Computed values

InI⁺ + H + 2e⁻ channel in electron ionization of gaseous InHI / ωB97M-V//ωB97X-D3(BJ) (remark: not checked against measurements) / thermochemical threshold energy at 0 K 9.66 eV
gas-phase dissociative electron attachment e⁻ + RhMe(CO) → Rh(CO) + CH3⁻ / CCSD(T)//ωB97X-D3(BJ) (remark: not checked against measurements; some of this molecule's thresholds have a large triples correction) / thermochemical threshold energy at 0 K 2.35 eV
gas-phase ion-pair formation e⁻ + Ni(PMe3) → Ni⁻ + PMe3⁺ + e⁻ / PBE0-D3(BJ)//ωB97X-D3(BJ) (remark: not checked against measurements; the double hybrid and the other functionals disagree; a ground state's spin is unsure) / thermochemical threshold energy at 0 K 7.63 eV
the gas-phase dissociative ionization e⁻ + CrO2(NH2)2 → CrO(NH2)2 + O⁺ + 2 e⁻ / PBE0-D3(BJ)//ωB97X-D3(BJ) (remark: not checked against measurements; the double hybrid and the other functionals disagree; a structure keeps a stray imaginary mode) / thermochemical threshold energy at 0 K 18.22 eV